LaAlN2 [P3_1] was studied in HSE06 hybrid DFT, where its calculated smallest direct gap equals 3.31 eV and its density ρ equals 5.59 g cm⁻³.
BeB4S7 [C2] was studied in DD-RSH-CAM, where its calculated VBM–CBM gap equals 3.42 eV.